Crystal  Space group  Method  Result
Sc3PtAu2In3  P-62m  r²SCAN  B0 108 GPa
AgAu6Sn  Amm2  r²SCAN  electronic density of states N(EF) with SO coupling 0.31 per eV per atom
rhombohedral Ga2SrBr6  R3, #146  r2SCAN+rVV10  per-atom electron population of the occupied Ga(4s) states 1.1; VBM-referenced center of mass of the occupied Ga 4s partial DOS -6.25 eV; per-atom electron population of the occupied Ga(4p) states 1.7; per-atom electron population of the occupied Br(4p) states 5.4; VBM-referenced center of mass of the occupied Br 4p partial DOS -2.04 eV
Ba5GaAl5  P-6m2  r²SCAN  ΔHf -0.31 eV atom⁻¹
tetragonal HfY2Ge2  P4/mbm, #127  r²SCAN  net magnetic moment μ 0.05 μB per atom
monoclinic C16H16CuN2S4  P2_1/c, #14  r2SCAN+rVV10  conduction-band density-of-states effective mass 6.4 m_0; effective density of states for electrons at T = 300 K 4.1e+20 cm^-3; energy distance to the next-lowest conduction band with the same spin orientation 0.00 eV; separation between the spin-up and spin-down conduction band minima 1.06 eV; hole effective mass mp* 27 m_0; m*_DOS,h 7.8 m_0
Rh3Sb  P63/mmc  r²SCAN  real permittivity ε′ at 633 nm -1.7; imaginary part of the relative permittivity at 633 nm 40
triclinic C20H18Br4Cl2I2N2O2  P-1, #2  r2SCAN+rVV10  electric field gradient Vzz at O -17.6 ×10²¹ V/m²; η of the EFG at O 0.21; magnitude of e²qQ/h at the O site 10.9 MHz; O NQR frequency ν_NQR (highest line) 3.25 MHz; electric field gradient Vzz at N -1.46 ×10²¹ V/m²; η of the EFG at N 0.61
monoclinic PtSbP  P2_1/c, #14  r²SCAN  per-atom electron population of the occupied Pt(5d) states 8.7; occupied Pt 5d band center relative to the Fermi level -4.71 eV; per-atom electron population of the occupied Sb(5s) states 1.7; occupied Sb 5s band center relative to the Fermi level -9.89 eV; per-atom electron population of the occupied Sb(5p) states 3.2; occupied Sb 5p band center relative to the Fermi level -4.00 eV
Rb3NaU2Te6  C2/m  r2SCAN+rVV10  magnitude of the spin contribution to the uranium magnetic moment in the presence of SOC 2.08 Bohr magnetons; total spin magnetic moment with spin-orbit coupling 3.83 μB per formula unit
tetragonal PdLiH  P4/mmm, #123  r²SCAN  interband contribution to ε2 at 3 eV 11; interband contribution to ε2 at 5 eV 3.7
C20H10Cl2N2O2  P-1  r2SCAN+rVV10  conduction-band density-of-states effective mass 2.7 m_0; effective density of states for electrons at T = 300 K 1.1e+20 cm^-3; gap to the next-higher conduction band 0.97 eV; hole effective mass mp* 7.9 m_0; m*_DOS,h 7.8 m_0; effective density of states at the valence band edge at 300 K 5.4e+20 cm^-3